Simulation summary

GaAl3O6 in Cm, temperature: 300, grain: 20 | GGA-PBEsol | largest eigenvalue of the κl tensor at 300 K (Peierls–Boltzmann equation, DFT-PBEsol): 32.72 W/(m·K) | average lattice thermal conductivity of the isotopically pure crystal at 300 K (BTE, PBEsol): 23.69 W/(m·K) | relative contribution of four-phonon processes to the scattering of heat-carrying modes at 300 K, from the Boltzmann transport equation with the PBEsol functional: 3.2 % | Λ50 (PBEsol phonon BTE, 300 K): 60.1 nm | κ_lat (a axis, 300 K, PBEsol BTE): 16.47 W/(m·K) | κL along b at 300 K (BTE, PBEsol): 32.72 W/(m·K)
Rb2GaAlSn4 in Cc, temperature: 300 | GGA-PBEsol | largest eigenvalue of the κl tensor at 300 K (Peierls–Boltzmann equation, DFT-PBEsol): 0.58 W/(m·K) | average lattice thermal conductivity of the isotopically pure crystal at 300 K (BTE, PBEsol): 0.50 W/(m·K) | relative contribution of four-phonon processes to the scattering of heat-carrying modes at 300 K, from the Boltzmann transport equation with the PBEsol functional: 17.5 % | Λ50 (PBEsol phonon BTE, 300 K): 9.9 nm | κ_lat (a axis, 300 K, PBEsol BTE): 0.58 W/(m·K) | κL along b at 300 K (BTE, PBEsol): 0.58 W/(m·K)
chalcopyrite BeSiN2, temperature: 300 | GGA-PBEsol | largest eigenvalue of the κl tensor at 300 K (Peierls–Boltzmann equation, DFT-PBEsol): 208.05 W/(m·K) | average lattice thermal conductivity of the isotopically pure crystal at 300 K (BTE, PBEsol): 193.18 W/(m·K) | relative contribution of four-phonon processes to the scattering of heat-carrying modes at 300 K, from the Boltzmann transport equation with the PBEsol functional: 2.0 % | Λ50 (PBEsol phonon BTE, 300 K): 191.4 nm | κ_lat (a axis, 300 K, PBEsol BTE): 173.01 W/(m·K) | κL along b at 300 K (BTE, PBEsol): 173.01 W/(m·K)
ScAlO3 in C2/m, temperature: 300, grain: 20 | GGA-PBEsol | largest eigenvalue of the κl tensor at 300 K (Peierls–Boltzmann equation, DFT-PBEsol): 31.41 W/(m·K) | average lattice thermal conductivity of the isotopically pure crystal at 300 K (BTE, PBEsol): 22.06 W/(m·K) | relative contribution of four-phonon processes to the scattering of heat-carrying modes at 300 K, from the Boltzmann transport equation with the PBEsol functional: 4.0 % | Λ50 (PBEsol phonon BTE, 300 K): 52.8 nm | κ_lat (a axis, 300 K, PBEsol BTE): 14.81 W/(m·K) | κL along b at 300 K (BTE, PBEsol): 31.41 W/(m·K)
scheelite-type PbWO4 in I41/a, temperature: 300 | GGA-PBEsol | largest eigenvalue of the κl tensor at 300 K (Peierls–Boltzmann equation, DFT-PBEsol): 1.46 W/(m·K) | average lattice thermal conductivity of the isotopically pure crystal at 300 K (BTE, PBEsol): 1.42 W/(m·K) | relative contribution of four-phonon processes to the scattering of heat-carrying modes at 300 K, from the Boltzmann transport equation with the PBEsol functional: 14.1 % | Λ50 (PBEsol phonon BTE, 300 K): 4.8 nm | κ_lat (a axis, 300 K, PBEsol BTE): 1.46 W/(m·K) | κL along b at 300 K (BTE, PBEsol): 1.46 W/(m·K)
Cs5SnP3 in P21/c, temperature: 300 | GGA-PBEsol | largest eigenvalue of the κl tensor at 300 K (Peierls–Boltzmann equation, DFT-PBEsol): 0.21 W/(m·K) | average lattice thermal conductivity of the isotopically pure crystal at 300 K (BTE, PBEsol): 0.20 W/(m·K) | relative contribution of four-phonon processes to the scattering of heat-carrying modes at 300 K, from the Boltzmann transport equation with the PBEsol functional: 19.9 % | Λ50 (PBEsol phonon BTE, 300 K): 1.4 nm | κ_lat (a axis, 300 K, PBEsol BTE): 0.18 W/(m·K) | κL along b at 300 K (BTE, PBEsol): 0.21 W/(m·K)
HfSnO4 in Cmmm, temperature: 300, grain: 20 | GGA-PBEsol | largest eigenvalue of the κl tensor at 300 K (Peierls–Boltzmann equation, DFT-PBEsol): 40.80 W/(m·K) | average lattice thermal conductivity of the isotopically pure crystal at 300 K (BTE, PBEsol): 29.29 W/(m·K) | relative contribution of four-phonon processes to the scattering of heat-carrying modes at 300 K, from the Boltzmann transport equation with the PBEsol functional: 4.0 % | Λ50 (PBEsol phonon BTE, 300 K): 65.9 nm | κ_lat (a axis, 300 K, PBEsol BTE): 22.31 W/(m·K) | κL along b at 300 K (BTE, PBEsol): 23.25 W/(m·K)
zinc-blende GaN in F-43m, temperature: 300, grain: 20 | GGA-PBEsol | largest eigenvalue of the κl tensor at 300 K (Peierls–Boltzmann equation, DFT-PBEsol): 215.56 W/(m·K) | average lattice thermal conductivity of the isotopically pure crystal at 300 K (BTE, PBEsol): 303.99 W/(m·K) | relative contribution of four-phonon processes to the scattering of heat-carrying modes at 300 K, from the Boltzmann transport equation with the PBEsol functional: 6.7 % | Λ50 (PBEsol phonon BTE, 300 K): 282.8 nm | κ_lat (a axis, 300 K, PBEsol BTE): 215.56 W/(m·K) | κL along b at 300 K (BTE, PBEsol): 215.56 W/(m·K); vs experimental value: GaN (P63mc): thermal conductivity 2 W/(cm K) (single crystal, 1e+18 carriers per cm³, in the basal plane, 298 K, n-type, laser flash)
sphalerite-type CdTe, temperature: 300 | GGA-PBEsol | largest eigenvalue of the κl tensor at 300 K (Peierls–Boltzmann equation, DFT-PBEsol): 6.02 W/(m·K) | average lattice thermal conductivity of the isotopically pure crystal at 300 K (BTE, PBEsol): 6.18 W/(m·K) | relative contribution of four-phonon processes to the scattering of heat-carrying modes at 300 K, from the Boltzmann transport equation with the PBEsol functional: 34.9 % | Λ50 (PBEsol phonon BTE, 300 K): 170.6 nm | κ_lat (a axis, 300 K, PBEsol BTE): 6.02 W/(m·K) | κL along b at 300 K (BTE, PBEsol): 6.02 W/(m·K); vs experimental value: thermal conductivity 6.3 W/(m K)
Tl2AgAl3Si3O12 in Cc, temperature: 300 | GGA-PBEsol | largest eigenvalue of the κl tensor at 300 K (Peierls–Boltzmann equation, DFT-PBEsol): 1.07 W/(m·K) | average lattice thermal conductivity of the isotopically pure crystal at 300 K (BTE, PBEsol): 0.96 W/(m·K) | relative contribution of four-phonon processes to the scattering of heat-carrying modes at 300 K, from the Boltzmann transport equation with the PBEsol functional: 27.5 % | Λ50 (PBEsol phonon BTE, 300 K): 2.0 nm | κ_lat (a axis, 300 K, PBEsol BTE): 0.89 W/(m·K) | κL along b at 300 K (BTE, PBEsol): 0.92 W/(m·K)
Cs2BiVO6 in Pnma, temperature: 300 | GGA-PBEsol | largest eigenvalue of the κl tensor at 300 K (Peierls–Boltzmann equation, DFT-PBEsol): 1.07 W/(m·K) | average lattice thermal conductivity of the isotopically pure crystal at 300 K (BTE, PBEsol): 0.65 W/(m·K) | relative contribution of four-phonon processes to the scattering of heat-carrying modes at 300 K, from the Boltzmann transport equation with the PBEsol functional: 20.4 % | Λ50 (PBEsol phonon BTE, 300 K): 2.3 nm | κ_lat (a axis, 300 K, PBEsol BTE): 0.54 W/(m·K) | κL along b at 300 K (BTE, PBEsol): 1.07 W/(m·K)
MgO in Fm-3m, temperature: 300 | GGA-PBEsol | largest eigenvalue of the κl tensor at 300 K (Peierls–Boltzmann equation, DFT-PBEsol): 53.65 W/(m·K) | average lattice thermal conductivity of the isotopically pure crystal at 300 K (BTE, PBEsol): 60.92 W/(m·K) | relative contribution of four-phonon processes to the scattering of heat-carrying modes at 300 K, from the Boltzmann transport equation with the PBEsol functional: 11.6 % | Λ50 (PBEsol phonon BTE, 300 K): 38.0 nm | κ_lat (a axis, 300 K, PBEsol BTE): 53.65 W/(m·K) | κL along b at 300 K (BTE, PBEsol): 53.65 W/(m·K); vs experimental value: thermal conductivity 36 W/(m K) (cubic)
Au3TaTe4 in P-43m, temperature: 300 | GGA-PBEsol | largest eigenvalue of the κl tensor at 300 K (Peierls–Boltzmann equation, DFT-PBEsol): 2.23 W/(m·K) | average lattice thermal conductivity of the isotopically pure crystal at 300 K (BTE, PBEsol): 2.24 W/(m·K) | relative contribution of four-phonon processes to the scattering of heat-carrying modes at 300 K, from the Boltzmann transport equation with the PBEsol functional: 21.8 % | Λ50 (PBEsol phonon BTE, 300 K): 84.6 nm | κ_lat (a axis, 300 K, PBEsol BTE): 2.23 W/(m·K) | κL along b at 300 K (BTE, PBEsol): 2.23 W/(m·K)